Computed values

- Pd5Ca (No. 191), single-crystalline, specularity parameter p = 0, average over crystal orientations: PBEsol + a Boltzmann size-effect model (remark: not checked against measurements; its bulk resistivity comes from a calculation that missed its lab check) ρ(295 K) of a square wire, w = h = 5 nm 38.0 μΩ·cm, ρ(295 K) of a square wire, w = h = 10 nm 27.6 μΩ·cm, ρ(295 K) of a square wire, w = h = 20 nm 22.4 μΩ·cm, ρ(295 K) of a square wire, w = h = 50 nm 19.4 μΩ·cm
- amorphous Ga2O3, O atom (bonded to 3 Ga; 3.18 Å from the defect) at an O vacancy (charge 0; the missing O was bonded to 3 Ga; nearest metals Ga at 1.5 Å, Ga at 1.6 Å, Ga at 2.2 Å, Ga at 3.4 Å and Ga at 3.5 Å): r2SCAN (remark: such values missed their lab check; a learned potential made the glass) C_Q(¹⁷O) 5.30 MHz, EFG asymmetry parameter η 0.11
- Ta36Al24N40 with an amorphous structure, melt-quenched, static structure: LDA + Kubo-Greenwood on PBEsol geometries (remark: the same calculation in r2SCAN missed its lab check on glasses; the true value may be far higher, owing to localization; a learned potential made the glass) ρ_0 343 μΩ·cm
- NiSi (Pnma), free-standing 1.84 nm thick (010) film, 11 atomic layers, with 3.5 H atoms/nm² adsorbed in an ordered layer on the top face, 300 K, current along [100]: r2SCAN (remark: not checked against measurements) ballistic-limit G/W (chemical potential shift Δμ = -0.2 eV) 11.0 G₀/nm, ballistic-limit G/W (chemical potential shift Δμ = -0.1 eV) 11.5 G₀/nm, ballistic-limit G/W (chemical potential shift Δμ = +0.1 eV) 12.3 G₀/nm, ballistic-limit G/W (chemical potential shift Δμ = +0.2 eV) 12.4 G₀/nm
- Zn(C2H3N3)(H2O)5²⁺ (aq), octahedral, singlet, ligand bound by 1 ring N, protonated at ring N; ligand, in any protonation state: 1,2,3-triazole: B3LYP-D4/C-PCM with 12 explicit outer waters mean coordination bond length ⟨Zn–N(ring)⟩ 2.145 Å, d_avg(Zn–OH₂) 2.159 Å, number of H-bonds donated to outer-shell waters 11, number of H-bonds accepted from outer-shell waters 4
- formation of the neutral aqueous complex [CeF4(H2O)4] from [CeF3(H2O)5]⁺ and F⁻ with release of H2O: ωB97M-V/SMD//B3LYP-D4 with 12 explicit outer waters (remark: this method missed its lab check; the method's mean absolute error on like measurements is 1.8 log units) log10 of the association constant at 25 °C 4.6, standard Gibbs free energy of reaction at 25 °C -26.0 kJ mol⁻¹
- corundum (aluminum oxide), defect pair of a C dopant on an O site and a Cl dopant on an O site (CO–ClO), charge +1, atom: C with 4 Al at 1.97 to 2.08 Å and 1 Cl at 1.99 Å, part of the defect: HSE06 ΔSCF on r²SCAN geometries (remark: such values missed their lab check) C 1s BE shift referenced to the carbon-on-aluminum defect with charge +1 -8.27 eV
- product complex of the gas-phase silylation NiCp2 + SiH4 → Ni(SiH3)Cp + CpH, triplet spin state: PBE0-D3(BJ)//ωB97X-D3(BJ) (remark: not checked against measurements) relative enthalpy ΔH at 298 K (isolated reactants taken as zero) 98.2 kJ mol⁻¹
- clean (0001) facet of Ru, reaction Ti(NMe2)4 → Ti(NMe2)3* + NMe2* (Ti(NMe2)4 = tetrakis(dimethylamido)titanium) at a full inhibitor layer of acetylacetone (enol) (bound by Hacac → C5H7O2* + ½ H2; 2.5 per nm²), surface cell area 1.57 nm², p = 10 Pa: transition-state theory on rev-vdW-DF2//r²SCAN+rVV10 (remark: not checked against measurements; from a constrained structure, not a true saddle; the inhibitors move aside, over an unknown barrier; with estimated vibrations) log10(k/s⁻¹) from the adsorbed state at 250 °C -14.3
- NO adsorbed on Al3Sc(111) exposing both Al and Sc atoms: rev-vdW-DF2 adsorption-induced change in zero-point energy 0.05 eV, net atoms-in-molecules (AIM) charge of the adsorbate -1.98 e, adsorbate-induced work function change, one adsorbate per 1.16 nm² 0.33 eV, largest harmonic frequency of the adsorbed species 873 cm^-1
- gas-phase DI channel e⁻ + GeHFCl2 → 2e⁻ + GeHFCl⁺ + Cl: CCSD(T)//ωB97X-D3(BJ) (remark: not checked against measurements) minimum energy thermochemically required for the reaction at 0 K 12.56 eV
- the reaction NbH3Cp2* → NbH2Cp2* + H* on Si-terminated NbSi2(10-12): harmonic transition-state theory on rev-vdW-DF2 (remark: this method missed its lab check on barriers; the surface itself rearranges) decadic logarithm of the forward rate coefficient in s⁻¹ at 200 °C 10.2, decadic logarithm of the forward rate coefficient in s⁻¹ at 300 °C 10.6, decadic logarithm of the forward rate coefficient in s⁻¹ at 400 °C 10.8, log10(k_rev/s⁻¹) at 300 °C, per site at unit coverages 1.5, log10 of the reactive uptake coefficient per gas-surface collision at T = 300 °C 0.0